Q: What does RPBE ΔSCF on r2SCAN+rVV10 geometries give for a surface Pd atom (bonded to 9 Pd, and to Ti of the adsorbate; 0.1 Å above the adsorbate-free surface's top heavy atom) beside the adsorbed product of the step Ti(NMe2)4 → Ti(NMe2)3* + NMe2* on bare Pd(111) (coverage 0.95 per nm²) (remark: its lab check passed, but had no case like this; the product may have lower forms)?
A: The Pd 3d5/2 binding energy (referenced to the Fermi level, calibrated to one measured line) is 335.66 eV and the Pd 3d5/2 binding energy shift relative to the substrate peak is 0.58 eV.